Simulation summary

Within DFT (LDA), D03 AlCu3 ((111) biaxial strain, ε_∥ = +2%, ε_⊥ = 0) is found to have a minimum optical phonon frequency ω_min at the Γ point (imaginary modes negative) of 168.3 cm^-1.

Within MACE-MPA-0+D3(BJ) (machine-learned potential), Cd3MgS2Te2 (Fmm2) is found to have a K_0 of 48 GPa.

Within DFT (r2SCAN), Pt2B (P4/mmm) is found to have a ρ_calc of 17.14 g cm⁻³, a mean NN distance of 2.328 Å, a lattice constant a of 3.799 Å, a lattice parameter c of 2.692 Å and a mean Pt-site bond distance (CN = 15) of 2.963 Å.

Ga7NSb6 (I-4m2) was studied in PET-OMAD-S (machine-learned potential), where its cell volume per atom equals 25 A^3/atom.

Within DFT (LDA), BiBr6CdCs (P312) is found to have a cell volume per atom of 38 A^3/atom.

Within TPSS, C2SeSnTi4 (P-6m2) is found to have a cell volume per atom of 14 A^3/atom.

YPtAuAg (I-4m2) (-0.5% uniaxial strain along [001]) was studied in DFT (r2SCAN), where its minimum optical phonon frequency ω_min at the Γ point (imaginary modes negative) equals 86.89 cm^-1.

Within hybrid DFT (HSE06), Ga2YZn2 (I4/mmm) (at 4.5 GPa) is found to have a computed band-gap energy of 0.0 eV.